In the lab, SiSe2 (Ibam) shows a density of 3.65 g/cm³. In the lab, SiSe2 (phase not stated) shows a cohesive energy of 3.61 eV per atom (heats of formation). We ran DFT (r2SCAN) on tetragonal SiSe2 [I-42d, #122] and found that its D_calc is 3.89 g/cc, its E_compound − E_competing phases is 17 meV per atom and its cohesion energy is 3.75 eV per atom.